Computed values

[DFT (r2SCAN)] hexagonal TiNb₃S₆ (titanium niobium sulfide) (P6₃22, hexagonal), (0001) surface plane, half a layer of Ti termination above 3 S: Δz of surface Ti (positive away from the slab center) = -0.21 Å
[DFT (r2SCAN)] TaIr (Pmma), (001) surface, ending in Ir over 2 Ta: Δz of surface Ir (positive away from the slab center) = -0.30 Å